| Crystal | Space group | Theory | Result |
|---|---|---|---|
| tetragonal K₂Mg₂InCl₇ | I4/mmm, #139 | HSE06 | calculated Eg^dir 5.07 eV; calculated Eg (with SOC) 4.96 eV |
| RbK3Cu2P2 | Pm | HSE06 | calculated Eg^dir 1.91 eV; calculated Eg (with SOC) 1.85 eV |
| monoclinic Na₅RhO₄ | C2/m, #12 | HSE06 | calculated Eg^dir 1.84 eV |
| triclinic C₆H₃ONCl₄ | P-1, #2 | HSE06 | calculated Eg^dir 3.35 eV; calculated Eg (with SOC) 3.15 eV |
| monoclinic RbBeScSe₃ | P2₁/m, #11 | HSE06 | calculated Eg^dir 2.52 eV; calculated Eg (with SOC) 2.43 eV |
| tetragonal LiAgIn₂S₄ | I-4, #82 | HSE06 | calculated Eg^dir 2.37 eV; calculated Eg (with SOC) 2.35 eV |
| triclinic Co(AsF₆)₂ (cobalt(II) hexafluoroarsenate) | P-1, #2 | HSE06 | calculated Eg^dir 5.24 eV |
| monoclinic ZnVAs₂O₇ | P2₁/c, #14 | HSE06 | calculated Eg^dir 3.64 eV |